Simulation summary

K<sub>2</sub>TlFe<sub>3</sub>O<sub>6</sub> (P1)
functional: a learned potential, which relaxed it where DFT didn't
relaxed volume (MLIP only): 17.41 A^3/atom
formation energy (MLIP relaxation, no DFT): -1.588 eV per atom
MLIP E<sub>hull</sub> (MLIP-relaxed structure): 62 meV atom⁻¹